| Compound | Symmetry | Case | Theory | Remark | Result |
|---|---|---|---|---|---|
| cubic titanium carbide | Fm-3m, no. 225 | Ar(i), kick-out configuration with Ar on the C site, P_Ar = 1 bar, in the absence of compound formation | PBEsol on rescaled r²SCAN geometries | not checked against measurements; the lowest interstitial has a host atom off its site, which may take a high barrier to reach | base-10 logarithm of the solid solubility of argon at 100 °C in atoms per matrix atom -126.0; base-10 logarithm of the solid solubility of argon at 400 °C in atoms per matrix atom -72.5; base-10 logarithm of the solid solubility of argon at 800 °C in atoms per matrix atom -47.6 |
| rhombohedral LaAlO3 | R-3c | Sr on La's site next to interstitial H, in its lowest form at each charge | HSEsol | rough, as the host's stress is far from linear; the supercell may bias an open shell's anisotropy; depends on the cell's size; not checked against measurements | lowest principal value of the defect elastic dipole, q = +1, Fermi energy at the valence-band maximum (expansion positive) -0.9 eV; intermediate principal component of the defect elastic dipole in charge state +1, Fermi energy at the valence-band maximum, positive for a defect that expands the host 4.6 eV; largest principal value of the elastic dipole tensor in charge state +1 with the Fermi level at the VBM (positive for lattice expansion) 11.7 eV |